Simulation summary

beta-Si3N4 (space group P63/m), Al on Si's site next to a vacancy of N, charge -1, spin 1/2, on the N site with 3 Si at a mean 1.73 Å, about Cs symmetry, nucleus: N with 3 Si at 1.72 to 1.76 Å, 1.76 Å from the atom with the most spin, mean of 2 alike
functional: HSE06
principal ¹⁴N hyperfine value (smallest in size): 14.0 MHz
principal ¹⁴N hyperfine value (middle in size): 14.2 MHz
principal ¹⁴N hyperfine value (largest in size): 20.4 MHz
core-polarization part of the isotropic ¹⁴N hyperfine coupling: -1.70 MHz